First-principles data

r²SCAN run on Al7 P4 Sb3 (R3) finished: Hill shear modulus = 42.44 GPa, VRH-averaged elastic modulus E = 106.7 GPa, c11 = 136.8 GPa, c12 = 44.86 GPa, c13 = 36.92 GPa, c33 = 147.0 GPa
r²SCAN run on O4 Sn2 Ti1 (P42/mbc), substitutional Lu on the Ti site (Lu_Ti), 1 in 4 finished: lattice constant a = 8.528 Å, c-axis lattice parameter = 6.092 Å, avg. dopant–NN distance (6 neighbors) = 2.185 Å, lattice volume change on a per-atom basis = 2.712 %
MS1 run on C1 Sb1 Ti2 (R-3m), substitutional N on the C site (N_C), 1 in 7 (remark: doubtful: it includes the strain energy of another functional's geometry) finished: substitutional energy = -1.44 eV
r²SCAN run on C4 Hf1 Mo1 Zr2 (R3m) finished: lattice constant a = 3.252 Å, c-axis lattice parameter = 31.82 Å